compound  symmetry  case  theory  remark  result
terbium tantalate (TbTaO4)  C2/c  (010) surface, 5.5 Å slab  DFT-HSE06  -  maximum site-projected spin moment 5.877 Bohr magnetons
Co2In4Sc3  P-6  -  DFT-r2SCAN  -  N(E) within ~0.4 eV of EF 0.520 states/eV per atom; DOS spin polarization near EF -17.28 %; maximum site-projected spin moment 0.945 Bohr magnetons
CaGeLi2  Fm-3m  (110) surface, 6.9 Å slab  DFT (LDA)  -  surface energy per unit area 0.95 J m-2
AuH3Ti3  Pm-3n  C_{i}× center, 28-atom supercell, referenced to the pure elements  DFT-HSE06  doubtful: it includes the strain energy of another functional's geometry  E_form 2.16 eV
MgAu5Al2  Cmmm  -  DFT-r2SCAN  -  N(E) within ~0.4 eV of EF 0.226 states/eV per atom
AgHfZr  I4mm  -  MACE-MPA-0 (machine-learned potential)  -  bulk modulus B 106 GPa
GeSSb4Te6  P-3m1  -  r²SCAN+rVV10  -  calculated largest energy gap near the Fermi level 0.307 eV; calculated energy separation between the highest filled and lowest empty states 0.307 eV
Ag7Pd2  P-31m  (10-10) surface, 17.0 Å slab  DFT-PBEsol  -  calculated band gap 0.00 eV